LuBr2⁺ formation from gaseous LuBr3⁺ by neutral loss of Br by ωB97M-V//ωB97X-D3(BJ) (remark: not checked against measurements) => dissociation energy D_0 1.37 eV
the reaction Ta(NH2)Cl3* → Ta(NH2)Cl2* + Cl* on N-terminated ε-TaN(10-11) by harmonic transition-state theory on RPBE//rev-vdW-DF2 (remark: no saddle was found on the path) => log10(k_f/s⁻¹) at 200 °C 13.0, log10(k_f/s⁻¹) at 300 °C 13.1, log10(k_f/s⁻¹) at 400 °C 13.1, log10 of the backward rate constant in site⁻¹ s⁻¹ at 300 °C and unit coverages 6.3
amorphous Al2O3 with 7.2 OH/nm², MoCl5 adsorbed on a full inhibitor layer of CF3COOH (bound by CF3COOH + OH* → C2O2F3* + H2O; 3.6 per nm²), A = 1.11 nm² per cell by rev-vdW-DF2//r²SCAN+rVV10 (remark: not checked against measurements; includes a rearrangement of the surface; one patch of a glass that a learned potential made; the slab has a lower form) => ΔE_ads for the molecularly adsorbed state (negative = stable) -0.56 eV
gaseous S2F10, name: disulfur decafluoride by B2GP-PLYP-D3(BJ)//ωB97X-D3(BJ) => vertical ionization potential 13.32 eV, IP_ad 11.27 eV, EA_ad 3.26 eV
4H-SiC (P63mc, No. 186), Ti at an interstitial site, 4H polytype, charge 0, spin 1, about Cs symmetry, nucleus: Ti with 6 C at 2.13 to 2.36 Å and 6 Si at 2.20 to 2.46 Å, part of the defect and with the most spin by DD-PBE0 on HSE06 geometries (remark: transition-metal guests' couplings missed their lab check; the ground state is unsure; the orbital term is left out, and may be large) => axial component of the ⁴⁷Ti hyperfine tensor, (A∥ − a_iso)/2 -2.86 MHz
HfZrO4 (Pc, No. 7), Cu dopant on a Hf site, polar orthorhombic phase, Hf and Zr in alternate (001) planes, charge -2, spin 1/2, about C1 symmetry, nucleus: O with 1 Cu at 2.11 Å, 2 Zr at 2.13 to 2.23 Å and 1 Hf at 2.21 Å, 2.11 Å from the atom with the most spin by PBEsol on HSE06 geometries => a_iso(¹⁷O) -31.3 MHz, anisotropic ¹⁷O hyperfine coupling constant b (A∥ = a + 2b) -11.7 MHz, e²qQ/h for ¹⁷O 1.42 MHz, N↑ − N↓ in the atom's Voronoi cell 0.072 electrons
interstitial H in a non-crystalline In-Ga-Zn mixed oxide (In:Ga:Zn = 2:2:1 by moles of metal), mean of 5 sites, hydroxyl O bonded to 1 In + 1 Ga, E_F = E_CBM, relative to ½H2 by HSE06 hybrid DFT (remark: a learned potential made the glass; not checked against measurements) => E_f (q = +1) -0.61 eV
NiAl (Pm-3m), under a constant hydrostatic pressure of 8 GPa, in tension along [111], other stresses relaxed, stress and strain counted from the hydrostatic state by r2SCAN meta-GGA (remark: past the first instability in r2SCAN) => dilatation at 30% applied strain in tension 14.6 %, dilatation at 32.5% applied strain in tension 15.6 %
bare Cu(111) surface, tricarbonyl(trimethylenemethane)ruthenium adsorbed on a full inhibitor layer of 1-octanethiol (bound by OctSH → C8H17S* + ½ H2; 6.1 per nm²), A = 1.48 nm² per cell by optB88-vdW//r²SCAN+rVV10 (remark: not checked against measurements) => ΔE_ads for the molecularly adsorbed state (negative = stable) -0.45 eV
gas-phase dissociation Rh(hfac)(cod) → Rh(hfac) + cod, cod: 1,5-cyclooctadiene, hfac: hexafluoroacetylacetonato by B2GP-PLYP-D3(BJ)//ωB97X-D3(BJ) (remark: not checked against measurements; a ground state's spin is unsure) => BDE at 0 K 4.22 eV
amorphous In-Ga-Zn oxide (In:Ga:Zn = 5:1:6), O atom (bonded to 2 In and 2 Zn; 2.83 Å from the defect) at interstitial H (charge -1; as a hydroxyl; nearest metals Zn at 2.4 Å, Zn at 2.5 Å, In at 2.6 Å, In at 2.6 Å and In at 3.1 Å) by LAK on r²SCAN geometries (remark: such values missed their lab check; a learned potential made the glass; it may ionize in a larger cell; metals trap two of the electrons, and in HSE06 such forms are almost never as stable as charge +1; includes a lasting rearrangement of the glass) => electric quadrupole coupling constant C_Q of the O-17 nucleus -3.48 MHz
hydroxylated m-ZrO2(-111) with 4.5 bridging OH/nm², methoxo(methyl)bis(methylcyclopentadienyl)hafnium adsorbed, A = 1.33 nm² per cell by transition-state theory on optB88-vdW//r²SCAN+rVV10 (remark: not checked against measurements; includes a rearrangement of the surface) => k_B T² d ln k_des/dT for molecular desorption at 250 °C 1.48 eV, log10 of the rate coefficient for molecular desorption in s⁻¹ at 150 °C 4.0, log10 of the rate coefficient for molecular desorption in s⁻¹ at 250 °C 7.3, log10 of the rate coefficient for molecular desorption in s⁻¹ at 350 °C 9.6, log10 of the rate coefficient for molecular desorption in s⁻¹ at 450 °C 11.2
dissociation of adsorbed BBr3 into adsorbed BBr2 and Br on Mo(321) by harmonic transition-state theory on RPBE//rev-vdW-DF2 (remark: no saddle, as the path falls straight to the products; a reactant or product has no intact minimum; further bonds break past the saddle) => log10 of the backward rate constant in site⁻¹ s⁻¹ at 300 °C and unit coverages 2.6
amorphous In-Zn oxide (In:Zn = 1:1), Zn atom (with a share of the trapped electrons; neighbours O at 1.82, 1.87 and 1.90 Å; nearest metal Zn at 2.89 Å; 3.33 Å from the defect) at an O vacancy (charge 0; the missing O was bonded to 3 In and 1 Zn; nearest metals Zn at 1.8 Å, In at 2.0 Å, In at 2.5 Å, In at 2.7 Å and Zn at 2.8 Å) by LAK ΔSCF on r²SCAN geometries (remark: not checked against measurements; a learned potential made the glass) => Zn 2p core-level shift (CLS) from the mean Zn binding energy in the pristine film 0.33 eV
Al2Ti (Cmmm, No. 65), native Al interstitial, a < b setting by r²SCAN + dilute-defect thermodynamics (remark: not checked against measurements; a host atom left its site as it relaxed) => low-temperature effective formation energy at exact stoichiometry 3.83 eV
parallel bilayer of H-MoTe2 midway between AbA BcB and AbA CaC stacking, biaxially strained by +4%, stacking written from the bottom layer up, anion sites capitalized by HSE06-D3(BJ) on r²SCAN+rVV10 geometries (remark: not checked against measurements; sensitive to the layer spacing, which this method didn't relax) => relative stacking energy (AbA BcB set to zero) 48.12 meV per unit cell
W2C (P-31m, No. 162), vacancy-assisted Co migration, substitutional on the W site, paired with V_W by optB86b-vdW on r²SCAN geometries (remark: not checked against measurements; a lower path may be missing; activation energies built on it missed their lab check) => activation energy for migration in the [001] direction 2.75 eV, upper-bound activation energy for migration in three dimensions 2.75 eV, highest saddle-point energy for solute jumps, relative to the most stable solute–vacancy pair 1.85 eV
polar orthorhombic ZrO2 (space group 29) with a cation-site Ge fraction of 6.25%, (111) film, 0% biaxial strain, Zr30Ge2O64 SQS cell, homogeneous polarization switching with polar and spacer layers interchanged by DFT-LDA (remark: the same calculation in r2SCAN+rVV10 missed its lab check; real films switch at far lower fields) => intrinsic coercive field from the maximum slope of the switching path, forward 6.3 MV/cm, homogeneous-switching coercive field from the path's steepest slope, backward 6.3 MV/cm
zincblende GaAs, Ge dopant on an As site, charge -1, atom: As with 4 Ga at 2.44 to 2.47 Å, 4.0 Å from the defect by r2SCAN meta-GGA => QTAIM atomic charge of As in the ground state -0.67 e, Δq_Bader(As) relative to the pristine bulk 0.00 e
Si(100)-p(2×2) (clean, buckled dimers), Mo atom (in Cl2MoO; bonded to O and 2 Cl, and to Si of the surface) of reacted MoOCl4 (split into Cl2MoO (on Si) and 2 × Cl (on Si)), surface concentration Γ = 0.85 nm⁻² by r²SCAN on r²SCAN+rVV10 geometries (remark: other products may be lower; less sure, as electrons probably drifted into a level that the hole pulls down) => atoms-in-molecules (AIM) charge on Mo with the core vacancy present and its charge counted 0.88 e, core-hole-induced increase in the adsorbate's Bader electron count (overestimates CT) 0.89
a-InGaZnO (In:Ga:Zn = 1:4:1) with one O atom replaced by N, in place of an O atom that had two Ga neighbors at 1.83 and 1.87 Å and one In neighbor at 2.25 Å by r2SCAN meta-GGA (remark: a learned potential made the glass; not checked against measurements, and a related check on crystals missed; one site in one model) => ε(+/-) − E_v 1.08 eV
rutile TiO2 with 1 Al for Ti and 1 Ta for Ti in 8 formula units, lowest arrangement found, (110) film at 0% biaxial strain, space group Cm by DFT (PBEsol) (remark: not checked against measurements; for one orientation of the dopants) => energy of the strained cell relative to the stress-free cell 0.0 meV per formula unit, mean of the two in-plane principal stresses (tension taken as positive) 0.0 GPa
cubic Sc2O3 (Ia-3), interstitial Cr by HSE06 hybrid DFT (remark: a lower state may be missing; less sure for a partly filled d or f shell; the host's gap may be too narrow; this method missed its lab check) => ε(3+/2+) − E_v 3.33 eV, E_c − ε(3+/2+) 2.38 eV, ε(2+/+) − E_v 3.73 eV, E_c − ε(2+/+) 1.98 eV, ε(+/0) − E_v 5.06 eV, E_c − ε(+/0) 0.65 eV
low-density amorphous InGaZnO4 (4.75 g/cm³), O atom (bonded to 2 In and 2 Zn at 1.96 to 2.32 Å), defect-free, melt-quenched sample 3 by r2SCAN meta-GGA (remark: such values missed their lab check; a learned potential made the glass) => electric quadrupole coupling constant C_Q of the O-17 nucleus 2.28 MHz, quadrupolar asymmetry 0.11
rock salt-type AlN:Mg,Ti (16.7% Mg, 16.7% Ti, relative to all cations), zero external stress, random alloy modelled by one Al32Mg8Ti8N48 SQS by HSE06 on r²SCAN+rVV10 geometries (remark: the same calculation in r2SCAN+rVV10 missed its lab check) => energy difference from the wurtzite phase, E − E_wurtzite 103.3 meV per formula unit
Si-N bond breaking in silicon nitride (modeled by the cluster SiF3-N(SiH3)2) by an aqueous HF/HOAc etchant, with 3 extra water molecules treated explicitly, 1 mol L⁻¹ preassembled etchant, via an associative pathway by LC-ωPBE-D3(BJ)/SMD//B3LYP-D4 (remark: this method missed its lab check) => free energy of adduct intermediate IM3 with respect to the isolated reactants at 25 °C -32.6 kJ mol⁻¹, Gibbs free energy of the fourth intermediate (adduct) relative to the separated reactants at 25 °C -20.3 kJ mol⁻¹, Gibbs free energy of the fifth transition state (Si–N bond cleavage) relative to the separated reactants at 25 °C -8.0 kJ mol⁻¹, G_rel of the product complex (25 °C, reference: infinitely separated reactants) -34.7 kJ mol⁻¹
aqueous cleavage of the Si-N bond of Si(SiH3)(NH2)2-NHSiH3 (a cluster model of silicon-rich nitride) by F⁻, extra explicit waters: 3, etchant: 1 M, mechanism: associative by r²SCAN-D4/SMD//B3LYP-D4 (remark: this method missed its lab check; in ωB97M-V/SMD it lies below a neighboring minimum, so is no barrier from that side) => ΔG of TS2 vs. separated reactants (H transfer, 25 °C) 50.6 kJ mol⁻¹
MgO (Fm-3m), interstitial H next to interstitial H, charge 0, C3v symmetry by r2SCAN meta-GGA (remark: the structure may be metastable in r2SCAN; the structure changed as it relaxed) => H–H bond length at the defect (78-site supercell, single k-point) 0.793 Å, net integrated spin magnetization 0 Bohr magnetons
wurtzite AlN (P63mc, No. 186), Al on the N site, charge -1, spin 1/2, about Cs symmetry, nucleus: Al with 3 N at 1.91 to 1.92 Å and 1 Al at 2.27 Å, 2.27 Å from the atom with the most spin by HSE06 hybrid DFT => ²⁷Al C_Q -2.51 MHz, η_EFG 0.24, N↑ − N↓ in the atom's Voronoi cell -0.001 electrons, spin-up minus spin-down s occupation in the atom's PAW sphere -0.003 electrons, p-orbital spin population in the atom's PAW sphere -0.004 electrons, integrated d spin density inside the atomic PAW sphere 0.001 electrons
TiI2* -> TiI* + I* on γ-TiAl(110) with Al termination by optB88-vdW//rev-vdW-DF2 (remark: this method puts whole depositions too far uphill) => reaction energy at infinite separation of the adsorbed species 0.62 eV
zinc-blende InP (F-43m), Sn on P's site, charge -1 by r2SCAN meta-GGA => Sn self-force constant (same in all directions) 11.2 eV/Å²
(0001) face of wurtzite-structure ZnO after hydroxylation, carrying 5.6 OH bridges per nm², surface Zn atom (bonded to 3 O, and to N of the adsorbate; 1.2 Å below the adsorbate-free surface's top heavy atom) beside the adsorbed product of the step O-H* + Sn(NMe2)4 → O-Sn(NMe2)3* + HNMe2, surface concentration Γ = 0.92 nm⁻² by r²SCAN ΔSCF on r²SCAN+rVV10 geometries (remark: its lab check passed, but had no case like this; the slab has an unscreened polarization field; the slab's own field lowers the top's lines by roughly 0.2 eV against the substrate's; its calibration, in a metal, may not carry over; the product may have lower forms) => Zn 2p3/2 core ionization energy (relative to the vacuum level of the surface with no adsorbate, calibrated using one experimental peak) 1024.25 eV